First-principles data

[LAK on r²SCAN geometries] amorphous phase of In-Ga-Zn-O with 2:1:1 cation stoichiometry, O atom (neighbours Ga at 1.88 Å (which has 2 O), Zn at 2.04 Å (4 O), Zn at 2.19 Å (5 O), In at 2.29 Å (6 O); 3.13 Å from the defect) at an O vacancy holding one H (charge 0; as H on metal; the missing O was bonded to 1 In, 1 Ga and 1 Zn; nearest metals Zn at 2.0 Å, Ga at 2.2 Å, In at 2.2 Å, Ga at 3.0 Å and Zn at 3.5 Å) (remark: not checked against measurements; a learned potential made the glass; the structure isn't a minimum in HSE06; it may ionize in a larger cell; this form is never the stable one in HSE06): isotropic ¹⁷O hyperfine coupling = -79.0 MHz, principal ¹⁷O hyperfine value (smallest in size) = -61.0 MHz, principal ¹⁷O hyperfine value (middle in size) = -62.0 MHz, principal ¹⁷O hyperfine value (largest in size) = -115 MHz
[r²SCAN ΔSCF on r²SCAN+rVV10 geometries] α-cristobalite SiO2(101) with 4.9 single silanols per nm², O atom (in C7H11HfO2; bonded to H and Hf; accepting an H bond from O, donating an H bond to O) of the adsorbed product of the step O-Hf(MeCp)2(OMe)* + H2O → O-Hf(MeCp)(OH)(OMe)* + MeCpH (earlier: Hf(MeCp)2Me(OMe) binds at O-H and loses Me as CH4), coverage 0.61 per nm² (remark: its lab check passed, but had no case like this; the product may have lower forms): core-level O 1s binding energy (from the vacuum level of the adsorbate-free surface, calibrated to one measured line) = 537.28 eV, core-level O 1s binding-energy shift (relative to the substrate's own line) = -0.69 eV, initial-state part of the O 1s shift (relative to the substrate's own line) = -0.34 eV, final-state (screening) part of the O 1s shift (relative to the substrate's own line) = -0.35 eV